Q: What does WC give for Y2Rh2In [Immm]?
A: The mean density of states in a window of roughly ±0.2 eV centred on E_F is 0.622 states/eV per atom.

Task: estimate the r2SCAN+SOC result for the (010) surface of Hf2ZrIn3 [Cmmm] (19.7 Å film) (remark: doubtful).
Answer: mean density of states in a window of roughly ±0.2 eV centred on E_F 0.620 states/eV per atom

Q: What does mTASK give for Ga-site Nb in chalcopyrite CGSe [#122] (1/10 substitution)?
A: The total spin magnetic moment of the cell is 2 μB and the maximum site-projected spin moment is 1.613 μB.

Task: estimate the MACE-MPA-0 (machine-learned potential) result for Na₃LiH₁₂Si₈O₂₄ [#1].
Answer: G_VRH 28.25 GPa, Young's modulus E in the Hill approximation 69.52 GPa, highest zone-center phonon frequency of the computed cell 3576 cm^-1, NaH₃Si₂O₆–LiH₃Si₂O₆ mixing energy (Fdd2 endmembers as reference) 0.095 meV per atom, Poisson's ratio ν_H in the Hill approximation 0.231 and polycrystalline P-wave velocity 6.106 km s⁻¹